First-principles data

When PbSn₂ZnS₄ (Cm, #8) (under biaxial strain of -1.5% in the (100) plane) is calculated with r2SCAN, the energy difference ΔE with respect to the unstrained lattice is 1.852 meV per atom and the half-trace of the in-plane stress tensor (compression negative) is -0.786 GPa.

We ran r2SCAN+D4 on CaBeSi₂N₄ (I4̄, #82) and found that its mean atomic volume is 10.2 Å³/atom.

We ran r2SCAN on ZnPt5P (P4/mmm) and found that its density of states within about 0.2 eV of the Fermi energy is 0.396 states/eV per atom.

We ran PET-OMat-S+D3(BJ) (machine-learned potential) on Pt₃CdO₆ (Cmmm, #65) and found that its mean atomic volume is 11.9 Å³/atom.